DFT results

Calculations on a C vacancy with added H near the interface of SiO2 on the polar faces of 4H-SiC (3.8 Å into the 4H-SiC from interface 1, the Si face, (0001), of 4H-SiC against SiO2) with DFT-HSE06 (remark: one site in one model; the passivant doesn't stay bonded at the defect; not checked against measurements) yield a binding energy (positive if bound) relative to interstitial H 7.0 Å into the 4H-SiC (Fermi level at the CBM of 4H-SiC) of 0.99 eV.